DFT results

Compound & System & Theory & Remark & E$_{seg}$ at the most stable site, relative to a bulk RhAl interstitial site (negative = bound) [eV] \\
\hline
N interstitial solute at the Sigma 3 (111) symmetric tilt grain boundary with [1$\bar{1}$0] tilt axis in CsCl-type RhAl & solute concentration at the boundary of 1 atom/0.61 nm² & PBEsol & not checked against measurements & -1.26 \\